{"formula": "Ti3WAl2", "sg": "No. 123", "xc": "r²SCAN", "a [Å]": 3.239, "lattice parameter c [Å]": 9.218, "D_calc [g/cm^3]": 6.549, "mean nearest-neighbor separation [Å]": 2.744}
{"formula": "Ca2Ru2Zn", "sg": "No. 71", "xc": "rev-vdW-DF2", "heat of formation [eV atom⁻¹]": -0.05}
{"formula": "Ca4Bi4O8IBr3", "sg": "Cm", "case": "-1% biaxial strain in the (010) plane", "xc": "GGA-PBEsol", "CBM effective mass [m_0]": 0.63}
{"formula": "InSbS2", "sg": "No. 160", "case": "+1.5% (0001) biaxial strain, out-of-plane dimension fixed", "xc": "HSE", "computed lowest direct band-gap energy E_dir [eV]": 0.950, "directionally averaged hole effective mass (harmonic mean) [m_0]": 0.518}
{"formula": "CsHg", "sg": "No. 221", "xc": "GGA-PBEsol", "S-wave velocity of the polycrystalline material [km s⁻¹]": 0.825, "Debye temperature derived from elastic moduli [K]": 78.20}
{"formula": "Cd2Hg4Se3Te3", "sg": "No. 156", "xc": "Stillinger-Weber (force field)", "elastic constant C44 [GPa]": 16.71, "Poisson's ratio (Hill)": 0.325, "longitudinal wave speed cL in a polycrystal [km s⁻¹]": 3.106, "S-wave velocity of the polycrystalline material [km s⁻¹]": 1.581, "Debye temperature derived from elastic moduli [K]": 168.3}
{"formula": "HfTiVTe6", "sg": "No. 156", "case": "+1.6% (0001) biaxial strain, out-of-plane dimension fixed", "xc": "r²SCAN+D3(BJ)", "remark": "doubtful: the cells may be in different spin or electronic states, so their differences needn't come from the stated change", "magnetic moment per atom [μ_B/atom]": 0.14}
{"formula": "Cd4PbTe5", "sg": "No. 166", "case": "P = 4.5 GPa", "xc": "mBEEF", "remark": "doubtful", "density of states within about 0.2 eV of the Fermi energy [states/eV per atom]": 0.240}
{"formula": "PdNi2Al", "sg": "No. 123", "xc": "LDA (VWN)", "magnetic moment per atom [μ_B/atom]": 0.08}
{"formula": "Mg2IrO4", "sg": "P2/m", "xc": "vdW-DF-cx", "density of states within about 0.2 eV of the Fermi energy [states/eV per atom]": 0.634, "highest spin moment of any atom [Bohr magnetons]": 0.000}
{"formula": "HfCrNb2C4", "sg": "No. 12", "case": "magnetic moments reversed on every other (110) plane", "xc": "MS-PBEl", "remark": "doubtful: it includes the strain energy of another functional's geometry", "energy relative to the FM-initialized state [meV per Cr atom]": 65.16}
{"formula": "Fe2O3", "sg": "No. 206", "xc": "LAK", "magnetic moment per atom [μ_B/atom]": 2.00, "observed": "Fe2O3 (γ, Fd-3m): saturation moment per atom = 0.46 μB (extrapolated to 0 K)"}